First-principles data

Within r2SCAN ΔSCF on r2SCAN+rVV10 geometries, a C atom (in C3H9Si; bonded to 3 H and Si, and to Ru of the surface; one of 2 alike) of reacted SiHMe3 (split into C3H9Si (on Ru) and H (on Ru)) on bare Ru(0001) surface (coverage = 0.99/nm2) (remark: not checked against measurements; other products may be lower) is found to have a core-level C 1s binding-energy shift (relative to C bonded to 3 H and Si in gaseous SiHMe3, after adding the adsorbate-free surface's work function) of -1.26 eV, an initial-state part of the C 1s shift (relative to C bonded to 3 H and Si in gaseous SiHMe3, after adding the adsorbate-free surface's work function) of 1.67 eV and a final-state (screening) part of the C 1s shift (relative to C bonded to 3 H and Si in gaseous SiHMe3, after adding the adsorbate-free surface's work function) of -2.93 eV.
Within PBEsol ΔSCF on r2SCAN+rVV10 geometries, a C atom (in C11H21O2; bonded to 2 C and O) of reacted 2,2,6,6-tetramethyl-3,5-heptanedione (enol) (turned into C11H21O2 (with H from the slab, on Si)) on H-terminated Si(100)-(2×1) (one H per dimer atom) (coverage = 0.42/nm2) (remark: not checked against measurements; other products may be lower) is found to have a core-level C 1s binding-energy shift (relative to C bonded to O and 2 C in gaseous Hthd, 1.32, 1.37 and 1.51 Å from its heavy neighbours) of -1.73 eV.